formula; space group; system; method; remark; result
a-Si₃N₄ with 4.3 NH₂/nm² and 4.3 NH/nm²; -; "H2O adsorbed on a full inhibitor layer of pivalic acid (bound by tBuCOOH + NH2* → C5H9O2* + NH3; 3.4 per nm²), 1.16 nm² supercell"; optB88-vdW//r2SCAN+rVV10; "r2SCAN+rVV10 missed its lab check on layers' densities and losses; one patch of a glass that a learned potential made; the slab has a lower form"; molecular E_ads, negative for exothermic adsorption -0.41 eV
YNiB₄; I4/mmm, no. 139; r²SCAN geometry; PBEsol + Boltzmann transport with a constant mean free path; the same calculation in r2SCAN missed its lab check; "n_H(295 K) from the magnitude of the mean Hall coefficient 1.34 ×10²² cm⁻³; μ_H(295 K) per nm of mean free path 2.06 cm²/(V s)"